r2SCAN meta-GGA gives GeSn<sub>5</sub>C<sub>2</sub> in R3m a ρ of 6.427 g cm⁻³ and a Sn-site bond distance averaged over the first neighbor shell of 2.784 Å. r2SCAN meta-GGA gives NaAlSi in P-6m2 a ρ of 1.808 g cm⁻³, a mean NN distance of 2.733 Å, an a of 4.168 Å, a lattice constant c of 4.767 Å and a mean distance between the sodium site and the 18 closest atoms of 3.647 Å. r2SCAN meta-GGA predicts that CdMgSe2 in P4/mmm has a ρ of 5.582 g cm⁻³, a mean NN distance of 2.797 Å, an a of 3.956 Å, a lattice constant c of 5.601 Å and a mean distance between the selenium site and the 6 closest atoms of 2.798 Å. rev-vdW-DF2 predicts that GeP in R-3m has a ρ of 3.963 g cm⁻³, a mean NN distance of 2.364 Å, an a of 3.653 Å, a lattice constant c of 22.54 Å and a minimum distance from Ge to any other atom of 2.364 Å. As measured, GeP (tetragonal high-pressure phase (distorted NaCl), quenched, I4mm) has a density of 4.9 g/cm³ (X-ray density). r2SCAN meta-GGA gives NaInS<sub>2</sub> in P-3m1 a ρ of 3.977 g cm⁻³, a mean NN distance of 2.709 Å, an a of 3.796 Å, a lattice constant c of 6.757 Å and a mean distance between the indium site and the 6 closest atoms of 2.645 Å. r2SCAN+D3(BJ) predicts that Au<sub>2</sub>AsPSe<sub>8</sub> in P1 has a ρ of 5.409 g cm⁻³, a mean NN distance of 2.306 Å, an a of 6.003 Å, a b of 7.401 Å, a lattice constant c of 8.086 Å and an average bond length from P to its 4 closest atoms of 2.211 Å. r2SCAN meta-GGA gives Ti3Mo4 in R3m a ρ of 7.909 g cm⁻³, a mean NN distance of 2.627 Å, an a of 4.496 Å, a lattice constant c of 18.97 Å and a Ti-site bond distance averaged over the first neighbor shell of 2.885 Å. r2SCAN meta-GGA gives Ti<sub>2</sub>NbSn in Ama2 a ρ of 7.038 g cm⁻³, a mean NN distance of 2.679 Å, an a of 5.298 Å, a b of 7.441 Å, a lattice constant c of 7.358 Å and a mean distance between the niobium site and the 14 closest atoms of 3.049 Å. DFT (PBEsol) gives Sr<sub>2</sub>Pd<sub>2</sub>Mn<sub>2</sub>Si<sub>3</sub>Ge in C2 a ρ of 6.038 g cm⁻³, a mean NN distance of 2.588 Å, an a of 5.937 Å, a b of 10.28 Å, a lattice constant c of 5.904 Å and a β angle of the conventional unit cell of 90.24 degrees. r2SCAN meta-GGA predicts that Zr<sub>2</sub>CuZn<sub>6</sub> in P6/mmm has a ρ of 7.448 g cm⁻³, a mean NN distance of 2.581 Å, an a of 7.602 Å, a lattice constant c of 2.843 Å and a mean distance between the copper site and the 14 closest atoms of 2.835 Å. r2SCAN meta-GGA predicts that GaSbNP in P3m1 has a ρ of 5.157 g cm⁻³, a mean NN distance of 2.234 Å, an a of 3.708 Å, a lattice constant c of 12.79 Å and a Sb-site bond distance averaged over the first neighbor shell of 2.245 Å. r2SCAN meta-GGA gives Al3N2As in P63mc a ρ of 3.682 g cm⁻³, a mean NN distance of 1.978 Å, an a of 3.370 Å, a lattice constant c of 16.86 Å and an Al-site bond distance averaged over the first neighbor shell of 1.978 Å. r2SCAN meta-GGA predicts that TiPdSi in P-6m2 has a ρ of 6.896 g cm⁻³, a mean NN distance of 2.553 Å, an a of 4.192 Å, a lattice constant c of 2.885 Å and a mean distance between the titanium site and the 14 closest atoms of 2.827 Å. HSE06 hybrid DFT gives LuCu<sub>2</sub>GaS<sub>4</sub> in I-4 a ρ of 4.968 g cm⁻³, a mean NN distance of 2.342 Å, an a of 5.454 Å, a lattice constant c of 11.24 Å and a mean distance between the copper site and the 4 closest atoms of 2.356 Å. r2SCAN meta-GGA predicts that Au2InGaSe4 in I-4 has a ρ of 7.123 g cm⁻³, a mean NN distance of 2.504 Å, an a of 5.983 Å, a lattice constant c of 11.65 Å and a mean distance between the gold site and the 4 closest atoms of 2.610 Å. r2SCAN meta-GGA gives ScNbO4 in I41/a a ρ of 5.113 g cm⁻³, a mean NN distance of 1.930 Å, an a of 4.996 Å, a lattice constant c of 10.50 Å and an average bond length from Sc to its 8 closest atoms of 2.227 Å. r2SCAN meta-GGA gives Nb<sub>3</sub>Ga in Pmmn a ρ of 8.356 g cm⁻³, a mean NN distance of 2.696 Å, an a of 4.683 Å, a b of 5.485 Å, a lattice constant c of 5.392 Å and a mean distance between the niobium site and the 12 closest atoms of 2.925 Å. r2SCAN meta-GGA gives GaBAsSb in Cc a ρ of 5.705 g cm⁻³, a mean NN distance of 2.246 Å, an a of 7.788 Å, a b of 7.786 Å, a lattice constant c of 6.540 Å and a β angle of the conventional unit cell of 125.5 degrees. r2SCAN meta-GGA gives Ga<sub>2</sub>TeS in R3m a ρ of 5.619 g cm⁻³, a mean NN distance of 2.720 Å, an a of 3.867 Å, a lattice constant c of 20.48 Å and a mean distance between the gallium site and the 3 closest atoms of 2.720 Å. DFT (PBEsol) predicts that HgZn<sub>4</sub>TeS<sub>4</sub> in P1 has a ρ of 5.470 g cm⁻³, a mean NN distance of 2.374 Å, an a of 5.600 Å, a b of 6.803 Å, a lattice constant c of 6.847 Å and an average bond length from S to its 4 closest atoms of 2.378 Å. r2SCAN meta-GGA gives Pb<sub>3</sub>GeO<sub>6</sub> in R-3 a ρ of 9.926 g cm⁻³, a mean NN distance of 2.074 Å, an a of 5.801 Å, a lattice constant c of 13.61 Å and a mean distance between the germanium site and the 6 closest atoms of 1.917 Å. DFT (PBEsol) gives TaIrPtAl in R3m a ρ of 16.02 g cm⁻³. r2SCAN meta-GGA predicts that MgAs<sub>2</sub> in Pna2<sub>1</sub> has a ρ of 3.583 g cm⁻³, a mean NN distance of 2.472 Å, an a of 10.25 Å, a b of 5.617 Å, a lattice constant c of 5.605 Å and a mean distance between the arsenic site and the 2 closest atoms of 2.425 Å. r2SCAN meta-GGA predicts that TiNbSi in P4/nmm has a ρ of 5.668 g cm⁻³, a mean NN distance of 2.597 Å, an a of 3.720 Å, a lattice constant c of 7.149 Å and a mean distance between the niobium site and the 8 closest atoms of 2.673 Å.